DFT results

Within MACE-MPA-0+D3(BJ) (machine-learned potential), Ti2N2O in Cmc2_1 (remark: without LO-TO splitting) is found to have an ω_max(Γ) of 750 cm-1.
MgAuZn2 in Fm-3m was studied in PET-OMat-S (machine-learned potential) (remark: without LO-TO splitting), where its ω_max(Γ) equals 232 cm-1.
AgInAsCl in P3m1 (under biaxial strain of +1% in the (0001) plane) was studied in PET-MAD-S 1.6 (machine-learned potential) (remark: without LO-TO splitting), where its ω_max(Γ) equals 233 cm-1.
normal spinel Mg2SnO4 was studied in PBEsol+D3(BJ) (remark: without LO-TO splitting), where its ω_max(Γ) equals 718 cm-1.